HSE predicts that WRu₄Al₃ in I4/mmm (remark: without LO-TO splitting) has a highest Γ-point phonon frequency of 384 cm^-1.

PET-MAD-S 1.6 (machine-learned potential) predicts that NaScGeBr₃Cl₃ in P1 has an enthalpy of formation of -1.72 eV atom⁻¹.

GGA-PBEsol predicts that Al₂WO₆ in P3̄1m (-3.6% isotropic strain within the (0001) plane) (remark: without LO-TO splitting) has a highest Γ-point phonon frequency of 905 cm^-1.

LDA predicts that MgZn₂Se₃ in P3m1 has a θD from the mean sound velocity of 261.8 K.

GGA-PBEsol gives Y₃RhAl₃Ge₂ in P6̄2m an enthalpy of formation of -0.92 eV atom⁻¹.

GGA-PBEsol gives thortveitite-type In₂Ge₂O₇ (+0.5% isotropic strain within the (001) plane) a minimum optical phonon frequency ω_min at the Γ point (imaginary modes negative) of -58.87 cm^-1, an average ε∞ of 4.009 and a polarization-averaged long-wavelength refractive index of 2.002.

GW (G₀W₀@r²SCAN) gives ScInAlN3 in P3m1 a computed band gap Eg of 2.99 eV.

GGA-PBEsol predicts that Li₂AlO₂F in P3̄m1 has a V/N of 8.0 Å3/atom.

optB88-vdW gives IrPtAl2 in P4/mmm a compression modulus of 208 GPa.

PBEsol+D3(BJ) gives CaCdZnTe₂Se in C2 (remark: doubtful: it includes the strain energy of another functional's geometry) an enthalpy of formation of -0.64 eV atom⁻¹.

HISS gives CuZnGaSe₃ in Cm a computed band gap Eg of 1.71 eV.

GGA-PBEsol gives Ag₂HgSnSeS₃ in Cm a V/N of 24.7 Å3/atom.

PET-OMAD-S+D3(BJ) (machine-learned potential) gives Ba2Cu2Cd2S5 in C2/m a V/N of 21.1 Å3/atom.

vdW-DF-cx predicts that Li3H2F in P-3m1 (remark: without LO-TO splitting) has a highest Γ-point phonon frequency of 1104 cm^-1.

HSE06+D3 gives CdAt₂ in R3̄m (at 1 gigapascals) a lattice parameter a of 4.320 Å, a cell length c of 20.83 Å, a calculated density of 7.879 g cm⁻³, an average nearest-neighbor distance of 3.063 Å, a shortest Cd–neighbor distance in the first coordination shell of 3.063 Å and a maximum first-shell Cd–neighbour separation r_max of 3.063 Å.

LDA gives Ga₃AlP₂As₂ in R3m a computed minimum direct band gap of 0.981 eV.